Simulation summary

| compound | symmetry | theory | bulk modulus K [GPa] |
|---|---|---|---|
| orthorhombic Mg5Ag6Ga | Immm, No. 71 | r2SCAN | 74 |
| tetragonal SrMoCO2 | P4/mmm, No. 123 | PET-OMAD-S (machine-learned potential) | 188 |
| trigonal Ga3Al3P4Sb2 | P3m1, No. 156 | PBEsol+SOC | 69 |
| tetragonal RbAgC2 | P4/mmm, No. 123 | LDA | 36 |
| cubic Y4Po3Te | Pm-3m, No. 221 | r2SCAN | 59 |
| trigonal ScAl6BSb8 | P3m1, No. 156 | SevenNet-l3i5 (machine-learned potential) | 50 |
| orthorhombic TiNi3Al5 | Imm2, No. 44 | SevenNet-l3i5 (machine-learned potential) | 102 |
| rhombohedral CdAlPS | R3m, No. 160 | HSE06 | 74 |
| C6H4F4Br2P2 | P-1 | PET-MAD-S 1.6+D3(BJ) (machine-learned potential) | 7 |
| Mg4Pb | P-3m1 | PBEsol | 40 |
| monoclinic SrTaBr7 | P2_1/m, No. 11 | PET-MAD-S 1.6 (machine-learned potential) | 6 |
| tetragonal Ba6MgLi | I4/mmm, No. 139 | HSE06 | 10 |